{"compound": "tetragonal AlZn2LiSe4", "space_group": "I-4, #82", "method": "r²SCAN", "average electron effective mass [m_0]": 0.19}